DFT results

Crystal  System  Method  Remark  Result
the reaction SiHCl3* → SiCl3* + H* on Si-terminated PtSi(011) (axes b < a < c) precovered with 15.8 Si per nm²  1.58 nm² cell  RPBE//rev-vdW-DF2  the saddle has no imaginary mode on a rigid slab; the search may have missed a lower arrangement of the layer; the clean surface was searched harder than the layer; it binds differently on the clean surface  difference in gas-referenced transition-state energy between the covered and clean surfaces (covered − clean) 0.75 eV
InP  N dopant on a P site paired with interstitial H, C3v-symmetric defect, net charge 0  r2SCAN meta-GGA  -  H-N bond distance at the defect in the 64-site cell with one k-point 1.038 Å; net integrated spin magnetization 1 Bohr magnetons
cleavage of SiH₃Cl* into SiH₂Cl* + H* on a tetragonal MoSi₂(112) slab terminated by Si and pre-covered by 9.7 CO per nm²  slab cell with a surface area of 1.24 nm²  r2SCAN+rVV10//rev-vdW-DF2  the same calculation in rev-vdW-DF2 missed its lab check on clean surfaces' barriers; the layer has a lower arrangement that the search missed; the surface itself rearranges; counts from the reactant's rearranged layer; the top may be too high, as its layer is in a higher form than the reactant's; may include a further rebuilding of the surface; the top lies below the separated reactants or products  transition-state energy referenced to the vapor-phase reactant 0.85 eV; difference in gas-referenced transition-state energy between the covered and clean surfaces (covered − clean) 0.84 eV
SiH₂Cl₂ on GaN(101̄0) with every top Ga capped by one NH₂ and every top N capped by one H  associative (non-dissociative) adsorption at 1.01 nm⁻²  ωB97M-V//r2SCAN+rVV10  not checked against measurements  E_slab+ads − E_slab − E_ads,free -1.20 eV